Computed values

1. a Ge vacancy near the interface of SiO2 on Si0.75Ge0.25(110) strained to Si, 6.8 Å into the Si0.75Ge0.25 from interface 1, at a site bonded to 1 Ge + 3 Si: HSE (remark: one site in one model; one charge is only metastable; a nearby site is lower; a lower state of another sort isn't counted; not converged with the cell's size; this method missed its lab check) vertical level above valence band of Si0.75Ge0.25 (charge +1 to 0) 0.06 eV, relaxation energy after the vertical transition (charge +1 to 0) 0.36 eV, mass-weighted displacement ΔQ between the charge states (+1/0) 9.8 amu^½ Å